compound	symmetry	case	method	remark	result
2H-WS2	P63/mmc	Cr on W's site	r²SCAN+rVV10 with HSE06 band edges	unreliable, as a larger cell changes the relaxation energy greatly; this method missed its lab check on levels	average vibrational quantum for hole capture by a center of charge -1 28 meV
indium zinc oxide (amorphous, 1 In per 3 Zn)	-	Zn atom (bonded to 4 O; 3.84 Å from the defect) at an O vacancy holding one H (charge -1; as H on metal; the missing O was bonded to 4 Zn; nearest metals Zn at 1.3 Å, Zn at 1.7 Å, Zn at 1.7 Å, Zn at 2.8 Å and In at 3.3 Å)	HSE06 on r²SCAN geometries	such values missed their lab check; a learned potential made the glass; it may ionize in a larger cell; metals trap two of the electrons, and in HSE06 such forms are almost never as stable as charge +1; includes a lasting rearrangement of the glass	⁶⁷Zn quadrupolar coupling constant C_Q -25.0 MHz
Mg3 Pd1	P63/mmc	r²SCAN geometry	HSE06 hybrid DFT	-	ballistic-limit conductance per cross-sectional area, current crossing the (0001) plane 0.810 ×10¹⁵ S/m²; ballistic-limit conductance per cross-sectional area, current crossing the (10-10) plane 0.757 ×10¹⁵ S/m²; ballistic-limit conductance per cross-sectional area, current crossing the (11-20) plane 0.735 ×10¹⁵ S/m²; ballistic-limit conductance per cross-sectional area, current crossing the (10-11) plane 0.793 ×10¹⁵ S/m²
gas-phase ligand exchange Al(CH3CH(CH3)O)(CH3)2 + Zn(C2H5)2 → Al(CH3CH(CH3)O)(C2H5)(CH3) + Zn(C2H5)(CH3)	-	-	CCSD(T)//ωB97X-D3(BJ)	not checked against measurements	enthalpy of reaction at 298 K 0.1 kJ/mol
OH(ads) on Si-terminated WSi2(112), tetragonal phase	-	-	r²SCAN+rVV10//rev-vdW-DF2	the same calculation in rev-vdW-DF2 missed its lab check	reaction energy of formation from gaseous H2O and gaseous H2 -1.54 eV
*CH3CHCH → *CH3CHC + *H on the Al/Co-terminated CoAl(110) facet	-	-	optB88-vdW//rev-vdW-DF2	not checked against measurements	energy of reaction with all species adsorbed separately -0.43 eV
NH2/NH-terminated amorphous Si3N4 (4.3 NH2/nm², 4.3 NH/nm²)	-	reaction [C2F3O2]* + Ru(tmm)(CO)3 → [C2F3O2]Ru(tmm)(CO)2* + CO (Ru(tmm)(CO)3 = tricarbonyl(trimethylenemethane)ruthenium) at a full inhibitor layer of CF3COOH (bound by CF3COOH + NH2* → C2O2F3* + NH3; 3.4 per nm²), surface cell area 1.16 nm², p = 10 Pa	transition-state theory on ωB97M-V//r²SCAN+rVV10	not checked against measurements; an unconfirmed saddle; its edge-sharing tetrahedra may be unusually reactive; one patch of a glass that a learned potential made; the slab has a lower form; with estimated vibrations	log10 of the net rate per site in s⁻¹ at 150 °C, for this reaction in the absence of competing ones -13.1; log10 of the net rate per site in s⁻¹ at 250 °C, for this reaction in the absence of competing ones -10.6; log10 of the net rate per site in s⁻¹ at 350 °C, for this reaction in the absence of competing ones -8.9
alpha-quartz SiO2	P3221	fluorine interstitial (F_i), using elemental reference phases for the atomic chemical potentials	HSE06 hybrid DFT	a lower state may be missing; the guest may have taken a host atom's site; not checked against measurements	formation energy in the +1 charge state with the Fermi level at the valence band maximum -0.47 eV
magnesium- and tantalum-codoped wurtzite AlN, with 25% and 12.5% of cation sites occupied, respectively	-	(0001) thin film under +2% biaxial strain, one quasirandom Al30Mg12Ta6N48 supercell	r²SCAN+rVV10	not checked against measurements	static relative permittivity ε_r normal to c at constant strain 9.19; static dielectric constant along c at fixed strain 12.32
4H-SiC	-	oxygen-vacancy pair (O_i–V_Si), 4H polytype, charge -1, spin 1/2, on the hexagonal site of Si, about Cs symmetry, nucleus: C with 3 Si at 1.79 Å, 3.45 Å from the atom with the most spin	HSE06 hybrid DFT	-	¹³C hyperfine tensor eigenvalue with the smallest absolute value 27.9 MHz; ¹³C hyperfine principal value A_2 (intermediate in magnitude) 28.2 MHz; largest-magnitude principal value of the ¹³C hyperfine tensor 47.3 MHz; core-polarization contribution to the ¹³C isotropic hyperfine coupling constant -6.68 MHz
thermal ALD of rhodium on Rh(111) from (1,5-cyclooctadiene)(cyclopentadienyl)rhodium and O2	-	doses: 10 Pa for 2 s then 100 Pa for 10 s, with 5 s purges, cod: 1,5-cyclooctadiene	a mean-field microkinetic model on RPBE//rev-vdW-DF2 (worse than guessing on published processes)	this model missed its lab check; the model has no sink for the precursor's carbon, so any that stays limits growth; no growth of Rh, with solid RhO2 favoured; that may be false, as this functional puts deposition too far uphill	net Rh GPC at 100 °C 0.00 atoms/nm²; net Rh GPC at 200 °C 0.00 atoms/nm²; net Rh GPC at 300 °C 0.00 atoms/nm²
interstitial-type O defect in an electrode/dielectric/electrode stack of TaN(001) and amorphous Al2O3 with 4.8 more O per square nanometre	-	in the electrode, 3.3 Å from interface 1, 8.0×10¹³ cm⁻²	DFT (PBEsol)	one site in one model	charge state of the O atom by Bader charge partitioning -1.23 e
*CH2CCHCCH2 → *CH2CCHCCH + *H on the Ni/Si-terminated NiSi(111) facet	-	-	harmonic transition-state theory on r²SCAN+rVV10//rev-vdW-DF2	the same calculation in rev-vdW-DF2 missed its lab check on barriers; the surface itself rearranges	log₁₀ of the forward rate constant k_f (s⁻¹) at 200 °C 0.3; log₁₀ of the forward rate constant k_f (s⁻¹) at 300 °C 2.5; log₁₀ of the forward rate constant k_f (s⁻¹) at 400 °C 4.0; log10 of the reverse rate constant in s⁻¹ at 300 °C, per site at unit coverages -0.8
amorphous HfO2 on amorphous In3GaZn2O8	-	O atom (bonded to 4 Hf at 2.09 to 2.51 Å; 1.9 Å into the amorphous HfO2 from the interface) in a stack	HSE06 hybrid DFT	one small model of the interface	IAO partial charge on O in the ground state -0.80 e
reaction Mo(OH)* → Mo* + OH* on Si-terminated hexagonal MoSi2(10-11)	-	-	rev-vdW-DF2	this method puts whole depositions too far uphill	energy of reaction with all species adsorbed separately 0.34 eV
amorphous InGaZnO4 cooled from the melt at 270 K/ps	-	O atom (neighbours Ga at 1.82 Å (which has 4 O), In at 2.02 Å (5 O), Zn at 2.05 Å (4 O); 2.55 Å from the defect) at interstitial H (charge -1; as H on metal; nearest metals Zn at 1.7 Å, In at 2.0 Å, Zn at 2.1 Å, Ga at 2.7 Å and Ga at 3.4 Å)	r2SCAN meta-GGA	such values missed their lab check; a learned potential made the glass; usually not the lowest form at this charge	nuclear quadrupole coupling constant C_Q of ¹⁷O 5.78 MHz; quadrupolar asymmetry 0.24
anatase TiO2 supercell of 8 formula units with 2 Ti replaced by Al and 2 H added interstitially	-	most stable configuration found, fully relaxed cell, P21 symmetry, ideal anatase axes with a ≤ b	DFT (PBEsol)	not checked against measurements; includes local shifts around the defects	average polar displacement of Ti along a 0.023 Å; average polar shift of Ti in the b direction 0.023 Å; average Ti polar off-centering along c 0.000 Å; ionic dipole moment per unit volume from formal charges 0.7 μC/cm²
interfacial P in the Ru(0001)/Ti-TiN(111) coincidence interface (Ti-terminated TiN)	-	1 solute per 1.01 nm², 16:13 surface unit cell match, twist angle 13.9°, TiN strain 0.3% and 0.3%	RPBE	the same calculation in r2SCAN missed its lab check; an idealized interface, with no sites tried inside the TiN; the conductor would break within itself first	free-surface minus interface segregation energy per solute atom (Rice-Wang, negative = embrittling), with the solute on the TiN fracture surface -1.23 eV
elementary step CH3CH(CH3)NCH2* + * → CH3CH(CH3)NCH* + H* on Ni(111)	-	-	RPBE//rev-vdW-DF2	not checked against measurements	energy of reaction with all species adsorbed separately -0.42 eV
an antiparallel bilayer of ZrS2 on H-MoTe2 in AbA CbA stacking	-	sites lettered from the bottom, anions in capitals, strained to a common lattice	HSE06 on r²SCAN+rVV10 geometries	not checked against measurements	calculated E_gap 0.23 eV
diamond cubic Si	Fd-3m	fluorine-platinum pair (F_i–Pt_Si), charge +1, Cs but nearly C3v symmetry, atom: the defect's F, with 1 Si as neighbours	r2SCAN meta-GGA	further local modes may be missing	largest wavenumber from the one-atom partial Hessian (rest of the lattice frozen) 636 cm-1; middle principal Einstein frequency of the atom with the rest of the lattice held fixed 127 cm-1; ν̃_E (softest axis, all other atoms fixed) 125 cm-1
Si0.5Ge0.5(100)-(2×1), with one H on each dimer atom, after adsorbing 13.1 O per nm²	-	1.23 nm² cell	r²SCAN+rVV10	a rebuilt layer, which a real surface needn't reach; from a provisional projection; one random arrangement of the alloy	initial average ICOHP of the back bonds to germanium and silicon left intact by the modification, for surface silicon that binds 1 of the introduced oxygen atoms -5.43 eV; avg. ICOHP of intact Si–Ge/Si–Si back bonds, after modification, surface Si with 1 added O -5.65 eV
anatase TiO2 with 1 Sn for Ti in 8 formula units	-	(101) film at -2% biaxial strain, space group Cm	DFT (PBEsol)	not checked against measurements	strain-induced energy change ΔE from the zero-stress state 23.4 meV per formula unit; mean of the two in-plane principal stresses (tension taken as positive) -5.2 GPa
gas-phase dissociative ionization e⁻ + ZnEt(nPr) → Zn(nPr) + C2H5⁺ + 2 e⁻	-	-	PBE0-D3(BJ)//ωB97X-D3(BJ)	not checked against measurements	thermochemical threshold at 0 K 10.83 eV